Computed values

Within r²SCAN, YZrSbO₆ in P3̄1c, trigonal is found to have an elastic stiffness constant C11 of 295 GPa, an elastic stiffness constant C12 of 139 GPa, an elastic stiffness constant C13 of 105 GPa, an elastic stiffness constant C33 of 167 GPa, an elastic stiffness constant C44 of 81.9 GPa and an elastic stiffness constant C15 of 15.5 GPa. Within r2SCAN+rVV10, C₁₄H₁₂BrNO in P1̄, triclinic is found to have an elastic stiffness constant C24 of 0.1 GPa, an elastic stiffness constant C25 of -0.9 GPa, an elastic stiffness constant C26 of -1.0 GPa, an elastic stiffness constant C34 of -5.1 GPa, an elastic stiffness constant C35 of -5.5 GPa and an elastic stiffness constant C36 of 2.4 GPa. FrPaBr₆ in R3̄m, rhombohedral was studied in r2SCAN+rVV10 (remark: elastically unstable), where its elastic stiffness constant C11 equals 23.3 GPa, its elastic stiffness constant C12 equals 8.7 GPa, its elastic stiffness constant C13 equals 4.8 GPa, its elastic stiffness constant C33 equals 24.5 GPa, its elastic stiffness constant C44 equals -2.1 GPa and its elastic stiffness constant C14 equals -0.3 GPa. Within r²SCAN, BaPd₂In₂Ga in P4/mmm, tetragonal is found to have an elastic stiffness constant C11 of 168 GPa, an elastic stiffness constant C12 of 27.0 GPa, an elastic stiffness constant C13 of 24.3 GPa, an elastic stiffness constant C33 of 87.1 GPa, an elastic stiffness constant C44 of 24.9 GPa and an elastic stiffness constant C66 of 6.6 GPa. ZnAs in P1̄, triclinic was studied in r²SCAN, where its elastic stiffness constant C44 equals 18.3 GPa, its elastic stiffness constant C55 equals 20.5 GPa, its elastic stiffness constant C66 equals 42.4 GPa, its elastic stiffness constant C14 equals 5.8 GPa, its elastic stiffness constant C15 equals 5.0 GPa and its elastic stiffness constant C16 equals 3.2 GPa. Y₅InGa₂ in I4/mcm, tetragonal was studied in r²SCAN, where its elastic stiffness constant C11 equals 112 GPa, its elastic stiffness constant C12 equals 29.2 GPa, its elastic stiffness constant C13 equals 44.8 GPa, its elastic stiffness constant C33 equals 81.9 GPa, its elastic stiffness constant C44 equals 50.0 GPa and its elastic stiffness constant C66 equals 41.4 GPa. C₁₀H₈CdN₆Se₂ in P2₁/c, monoclinic was studied in r2SCAN+rVV10, where its elastic stiffness constant C44 equals 7.2 GPa, its elastic stiffness constant C55 equals 3.2 GPa, its elastic stiffness constant C66 equals 2.3 GPa, its elastic stiffness constant C15 equals -0.8 GPa, its elastic stiffness constant C25 equals 0.2 GPa and its elastic stiffness constant C35 equals -1.8 GPa. CaTi(PO₄)₂ in C2/c, monoclinic was studied in r²SCAN, where its elastic stiffness constant C11 equals 101 GPa, its elastic stiffness constant C12 equals 43.5 GPa, its elastic stiffness constant C13 equals 33.5 GPa, its elastic stiffness constant C22 equals 224 GPa, its elastic stiffness constant C23 equals 80.6 GPa and its elastic stiffness constant C33 equals 135 GPa.